DFT results

An oxygen vacancy (V$_\text{O}$) in C$_{16}$H$_{15}$NO$_{3}$S$_{2}$ (space group P-1) (2i site at (0.31, 0.59, 0.28)) was studied in DFT-HSE06, where its charge-state transition level (0/1-) referenced to the VBM equals 3.24 eV and its charge-state transition level (0/1-) under the CBM equals 0.11 eV.
The hydrogen interstitial (H$_\text{i}$) in marcasite FeS$_{2}$ (defect formation energy minimized over growth conditions) was studied in r2SCAN with HSE06 band edges, where its formation energy with the Fermi level at midgap equals 2.33 eV.
The (100) surface of Pb3O4 (space group Pbam) (ending in 2 O over 3 Pb, from the bulk band edges) was studied in DFT-HSE06, where its CBM depth below vacuum equals 4.60 eV.
A neutral S vacancy in InPS4 (space group I-4) (S-rich) was studied in DFT-r2SCAN, where its ΔE$_{f}$ equals 1.47 eV.
Within DFT-r2SCAN, double perovskite Sr$_{2}$CaMoO$_{6}$ is found to have a minimum Mo–O interatomic distance of 1.92 Å, a minimum Ca–O interatomic distance of 2.29 Å and a minimum Sr–O interatomic distance of 2.50 Å.
Within r2SCAN+rVV10, a (110) slab of BeGeSb$_{2}$ (space group I-42d) (Sb-terminated, with BeGe beneath, from the bulk band edges) is found to have a valence band maximum below the vacuum level of 4.72 eV.
Zn3BeS4 (space group I-42m) was studied in DFT-r2SCAN, where its V/N equals 18.1 Å3/atom.
Within DFT-r2SCAN, a (001) slab of Sc$_{6}$Zn$_{5}$Sn (space group Cmmm) (terminated by 3 Sc, with 3 Zn beneath) is found to have a vacuum work function of 3.21 eV.
A (107) slab of Ca$_{4}$Bi$_{2}$O (space group I4/mmm) (terminated by half a plane of CaBi$_{2}$, with Ca beneath, from the bulk band edges) was studied in DFT-HSE06, where its CBM depth below vacuum equals 2.27 eV.
Within DFT-r2SCAN, a (01-12) slab of Ca$_{4}$RuO$_{6}$ (space group R-3c) (terminated by half a plane of Ca, with O beneath) (remark: The ionisation energy lies outside the usual range, so it may be wrong) is found to have an on-site magnetic moment μ of the outermost Ru atoms of 1.07 μ_B.
A (10-10) slab of β-Ge$_{3}$N$_{4}$ (space group P6$_{3}$/m) (Ge-terminated, with N beneath) was studied in DFT-r2SCAN, where its γ$_{avg}$ equals 1.75 J/m^2, its occupied surface-state energy relative to the VBM equals 0.50 eV, its onset of empty surface states below the bulk CB edge equals 2.05 eV and its average tensile surface stress (τ$_{11}$ + τ$_{22}$)/2 equals -0.2 N/m.
Within DFT-r2SCAN, the (102) surface of CaSiP2 (space group P41212) (ending in 2 Ca (out of Ca3Si) over Si (out of Ca3Si) and P, from the bulk band edges) is found to have a valence band maximum below the vacuum level of 4.61 eV.
Within DFT-r2SCAN, diffusion of interstitial molybdenum in cuprite Cu$_{2}$O (space group Pn-3m) (charge state +2) (remark: The search reached its limit of time before it had tried every likely hop, so a lower path is likelier than usual; The other spins' values for the smaller cell count from the closed shell's lowest compact form, which in r2SCAN lies 0.32 eV above this record's lowest form in that cell) is found to have a ΔE$_{m}$ for 3D migration of 1.33 eV.
The (10-11) surface of NiAs-type PtSb (space group P63/mmc) (ending in Sb over Pt and, on the other side, ending in Pt over Sb) was studied in DFT-r2SCAN, where its γ$_{avg}$ equals 0.80 J/m^2 and its average tensile surface stress (τ$_{11}$ + τ$_{22}$)/2 equals 0.8 N/m.
The strontium–gallium complex (Sr$_\text{Zr}$–Ga$_\text{Zr}$) in monoclinic ZrO$_{2}$ was studied in PBE0, where its pair binding energy (> 0 is attractive) for (Ga$_\text{Zr}$–Sr$_\text{Zr}$)$^{3-}$ from Ga$_\text{Zr}^{1-}$ + Sr$_\text{Zr}^{2-}$ equals 0.13 eV.
Within DFT-r2SCAN, a random alloy of Gd$_{2}$Sn$_{0.5}$Ru$_{1.5}$O$_{7}$ (space group Fd-3m) is found to have an average magnitude of the local Gd spin moment (atomic spheres) of 6.83 μ_B and an average magnitude of the local Ru spin moment (atomic spheres) of 1.18 μ_B.
Within DFT-r2SCAN, the (110) surface of CuPdOSe (space group P4/nmm) (ending in half a plane of Pd over CuOSe) is found to have a direction-averaged surface stress (tensile positive) of 0.5 N/m.
A manganese-for-copper substitution (Mn$_\text{Cu}$) in NdCuS$_{2}$ (space group P2$_{1}$/c) was studied in DFT-HSE06 (remark: 4f levels left out), where its charge-state transition level (1+/0) referenced to the VBM equals 1.89 eV and its charge-state transition level (1+/0) under the CBM equals 0.17 eV.
Within r2SCAN+rVV10 with HSE06 band edges, a chromium-for-zinc substitution (Cr$_\text{Zn}$) in Zn$_{3}$BeTe$_{4}$ (space group P-43m) is found to have a 0–0 transition energy for electron capture starting from charge state 0 of 1.43 eV, an E$_{rel}$ (e⁻ capture at q = 0) of 0.14 eV, a mean phonon energy of the q → q − 1 electron-capture transition with q = 0 of 26 meV, a lower limit on the Huang–Rhys factor for electron capture by a center of charge 0 of 5.3, a classical NMP barrier (e⁻ capture, initial charge state 0) of 3.07 eV and a vertical emission energy for radiative electron capture by the 0 state of 1.29 eV.
A (010) slab of Sr$_{2}$Pt$_{2}$Ge (space group Fdd2) (terminated by half a plane of Ge, with Sr beneath) was studied in DFT-r2SCAN, where its direction-averaged surface stress (tensile positive) equals 1.4 N/m.
The iron–tin complex (Fe$_\text{i}$–Sn$_\text{Si}$) in diamond cubic Si (space group Fd-3m) was studied in DFT-HSE06, where its pair binding energy (> 0 is attractive) for (Sn$_\text{Si}$–Fe$_\text{i}$)$^{1+}$ from Sn$_\text{Si}^{0}$ + Fe$_\text{i}^{1+}$ equals 0.08 eV and its pair binding energy (> 0 is attractive) for (Sn$_\text{Si}$–Fe$_\text{i}$)$^{0}$ from Sn$_\text{Si}^{0}$ + Fe$_\text{i}^{0}$ equals -0.05 eV.
Within r2SCAN+rVV10 with HSE06 band edges, a nitrogen-for-selenium substitution (N$_\text{Se}$) in AgCu$_{2}$TaSe$_{4}$ (space group P-42m) (defect formation energy minimized over growth conditions) (remark: further charges may be stable) is found to have an E$_{f}$(q = +1, E$_{F}$ = E$_{VBM}$) of 3.27 eV and an E$_{f}$(q = -1, E$_{F}$ = E$_{VBM}$) of 3.48 eV.
Within DFT-r2SCAN, PrNi$_{2}$P$_{2}$ (space group I4/mmm) is found to have a minimum Ni–P interatomic distance of 2.28 Å and a minimum Pr–P interatomic distance of 3.07 Å.
Within r2SCAN with HSE06 band edges, a scandium vacancy (V$_\text{Sc}$) in orthorhombic perovskite ScAlO$_{3}$ is found to have a 0–0 transition energy for electron capture starting from charge state -2 of 4.35 eV, an E$_{rel}$ (e⁻ capture at q = -2) of 1.14 eV, a mean phonon energy of the q → q − 1 electron-capture transition with q = -2 of 69 meV, a lower limit on the Huang–Rhys factor for electron capture by a center of charge -2 of 16.5, a classical NMP barrier (e⁻ capture, initial charge state -2) of 2.28 eV and a vertical emission energy for radiative electron capture by the -2 state of 3.22 eV.